Calculated properties

Crystal  Symmetry  Theory  Total magnetic moment per atom [μ_B/atom]
WCrSn  #129  r²SCAN  0.00
hexagonal Li2O2  #194  r²SCAN  0.00
rock-salt MgS  Fm-3m  r²SCAN  0.00
Na6Ca(SO4)4  #14  r2SCAN+rVV10  0.00